Crystal	Case	Functional	Remark	ΔE_overall per atom removed [eV]
amorphous AlF3	reaction Al* + 3 F* + 2 Hhfac(g) → Al vacancy + AlF(hfac)2(g) + 2 HF(g) at a top Al atom (originally bonded to 5 F), 1.39 nm² cell	HSE06-D3(BJ)//r2SCAN+rVV10	r2SCAN+rVV10 missed its lab check on which materials etch; one site of one small amorphous model	2.89
β-ZrF4(-111)	reaction Zr* + 4 F* + SiI4(g) → Zr vacancy + ZrF3I(g) + SiFI3(g) at a top Zr atom (originally bonded to 6 F), 1.80 nm² cell	ωB97M-V//r2SCAN+rVV10	r2SCAN+rVV10 missed its lab check on which materials etch	2.52